Formula & Space group & Case & Method & Remark & Work function [eV] \\
\hline
(110)-oriented C1 Hf1 N1 Ti1 surface & No. 123 & 4.4 Å slab & r²SCAN & - & 2.75 \\
Au2Cu & Pnma & (001) surface, 8.3 Å film & optPBE-vdW & doubtful & 4.89 \\
Co1 I1 Te1 & - & neutral Te on the I site (TeI) in a sheet, 36-atom supercell & r2SCAN+rVV10 & - & 5.42 \\
(110)-oriented Ge1 Ir1 surface & No. 62 & 4.5 Å slab & HSE06 & - & 4.86 \\
Co2AgCu & I4/mmm & (100) surface, 7.1 Å film & GGA-PBEsol & - & 4.55 \\
(001)-oriented Ca1 In1 Mg1 surface & No. 62 & 4.4 Å slab & r2SCAN+SOC & - & 3.05 \\
(11-20)-oriented Ag1 Ge1 Sc1 surface & No. 187 & 8.6 Å slab & r2SCAN+SOC & - & 4.15 \\
PdNi3 & R-3m & (11-20) surface, 6.4 Å film & r²SCAN & - & 4.46 \\
(001)-oriented Ge2 Zn2 Zr1 surface & No. 63 & 3.8 Å slab & r2SCAN+SOC & - & 4.40 \\
Ge2 Te3 & No. 166 & freestanding sheet, 1 monolayer & LDA & - & 5.05 \\
(001)-oriented Co2 Ni6 Pd1 surface & No. 12 & 14.2 Å slab & LDA & - & 4.36 \\
Ti2Cr2CN3 & R-3m & (11-20) surface, 7.4 Å film & GGA-PBEsol & doubtful & 4.04 \\
Co2 Ni1 Si5 Ta1 & - & thin film exposing the (11-20) face, roughly 8 angstroms thick, using the ordered phase's crystallographic axes, outermost cobalt atoms replaced by platinum & HSE06 & doubtful: this k-mesh is coarse for a metal & 4.69 \\
(10-10)-oriented Al3 Hf2 Ru1 surface & No. 194 & 4.5 Å slab & GGA-PBEsol & - & 3.71 \\
(10-11)-oriented Ni9 W4 surface & No. 166 & 3.9 Å slab & HSE06 & - & 4.82 \\
BaIrPdIn2 & P4/nmm & (100) surface, 4.7 Å film & vdW-DF2 & - & 3.28 \\
(10-11)-oriented Ir1 Ni2 Sb6 surface & No. 162 & 11.3 Å slab & GGA-PBEsol & - & 4.62 \\
V5W2Cr & I4/mmm & (100) surface, 6.3 Å film & r²SCAN & - & 4.92 \\
(110)-oriented Ca2 Mg1 Sr2 surface & No. 139 & 11.7 Å slab & HSE06 & - & 2.74 \\
(001)-oriented C4 Nb4 Ti1 surface & No. 87 & 8.9 Å slab & r2SCAN+SOC & - & 3.74 \\
(100)-oriented In1 Ir2 Zr1 surface & No. 139 & 4.3 Å slab & vdW-DF-C09 & - & 4.00 \\
YAuSi & P-62m & (10-10) surface, 18.0 Å film & LDA & - & 2.83 \\
V2W5 & C2/m & (001) surface, 20.6 Å film & r²SCAN & - & 3.91 \\
(101)-oriented Al1 Ga2 Ir3 surface & No. 123 & 8.6 Å slab & r2SCAN+SOC & - & 4.26 \\